At the r²SCAN level, the (101) face of MnSrSb2 (#129) (4.1 Å thick film) (remark: not the ground state; doubtful: it includes the strain energy of another functional's geometry) shows a specific surface energy of 0.54 J m-2.
According to r²SCAN+D3(BJ), the (010) face of MgCa2S3 (#71) (13.8 Å thick film) has a specific surface energy of 0.62 J m-2.
At the LDA level, the (11-20) surface of La2PdCuGe2 (P-6m2) (8.6 Å film) (remark: doubtful: it includes the strain energy of another functional's geometry) shows a specific surface energy of 1.40 J m-2.
According to HSE, the (100) face of Ga3CrTi4 (#139) (4.3 Å thick film) (remark: doubtful: it includes the strain energy of another functional's geometry) has a specific surface energy of 1.92 J m-2.
At the PET-OMat-S (machine-learned potential) level, the (10-10) surface of Y2SiSe (R-3m) (7.0 Å film) shows a specific surface energy of 1.31 J m-2.
According to r²SCAN, the (110) face of ordered Ba0.5Sr0.5Te (#123) (6.8 Å thick film) has a specific surface energy of 0.29 J m-2.
According to r²SCAN+SOC, the (010) face of TaCuRb2Se4 (#70) (10.4 Å thick film) (remark: doubtful: it includes the strain energy of another functional's geometry) has a specific surface energy of 0.25 J m-2.
According to LDA, the (100) face of GaAu2La2 (#127) (15.7 Å thick film) (remark: doubtful: it includes the strain energy of another functional's geometry) has a specific surface energy of 1.24 J m-2.
At the r²SCAN+rVV10 level, the (100) surface of TaB2 (I41/amd) (7.9 Å film) shows a specific surface energy of 2.83 J m-2.
According to HSE12+SOC, the (100) surface of BaSO4 (Pnma) (13.3 Å film) (remark: doubtful: it includes the strain energy of another functional's geometry) has a specific surface energy of 0.57 J m-2.
According to r²SCAN, the (001) face of Ga2Y4N (#139) (7.4 Å thick film) has a specific surface energy of 0.79 J m-2.
According to HSE, the (100) surface of La3As2S (Immm) (8.5 Å film) (remark: doubtful: it includes the strain energy of another functional's geometry) has a specific surface energy of 1.17 J m-2.
According to HISS, the (10-10) surface of ScS (P63/mmc) (6.1 Å film) (remark: doubtful: it includes the strain energy of another functional's geometry) has a specific surface energy of 0.89 J m-2.
According to GGA-PBEsol, the (10-10) face of AlIrTa (#189) (19.3 Å thick film) has a specific surface energy of 2.80 J m-2.
According to GGA-PBEsol, the (11-20) face of Cu2NiSr (#166) (4.1 Å thick film) has a specific surface energy of 1.24 J m-2.
At the PET-MAD-S 1.6 (machine-learned potential) level, the (10-10) face of Zn2AgAu2Sr (#164) (15.4 Å thick film) shows a specific surface energy of 1.04 J m-2.
According to GGA-PBEsol, the (11-20) face of GaCuNiLa (#160) (4.2 Å thick film) has a specific surface energy of 1.35 J m-2.
At the r²SCAN+rVV10 level, the (110) face of Zn4Pt5W (#123) (3.9 Å thick film) shows a specific surface energy of 2.30 J m-2.
According to r²SCAN, the (100) face of MoW4Nb (#12) (3.9 Å thick film) has a specific surface energy of 3.54 J m-2.
At the rMS-RPBEl level, the (001) surface of AuAl (P4/nmm) (10.5 Å film) (remark: doubtful: it includes the strain energy of another functional's geometry) shows a specific surface energy of 0.88 J m-2.
According to HSE, the (110) surface of HfRhNiSn (F-43m) (9.0 Å film) (remark: doubtful: it includes the strain energy of another functional's geometry) has a specific surface energy of 1.53 J m-2.
At the PET-OMat-S (machine-learned potential) level, the (10-11) surface of Hf10Ga6C (P-31m) (8.7 Å film) shows a specific surface energy of 1.75 J m-2.
According to GGA-PBEsol, the (100) face of AlCuAg (#107) (6.3 Å thick film) has a specific surface energy of 1.52 J m-2.
According to optB88-vdW, the (100) face of InRh3 (#59) (9.0 Å thick film) (remark: doubtful: it includes the strain energy of another functional's geometry) has a specific surface energy of 1.59 J m-2.